Calculated properties

We ran PET-MAD-S 1.6 (machine-learned potential) on MgInF₆ in Fm3̄m, #225 and found that its bulk elastic modulus is 73 GPa.
We ran r²SCAN on NbIrCo₂ in P4/mmm, #123 (+1.6% biaxial strain in the (110) plane) and found that its electron-phonon resistivity at 300 K is 12 μΩ-cm.
We ran LAK on Ba₂AuCu in Amm2, #38 and found that its D(E) averaged from about 0.2 eV below to about 0.2 eV above EF is 0.736 states/eV per atom and its average electron speed at the Fermi level is 4.240 10⁵ m/s.
When ordered Na₁.₅Li₀.₅Se in P4̄m2, #115 is calculated with GGA-PBEsol, the me* is 0.24 mₑ.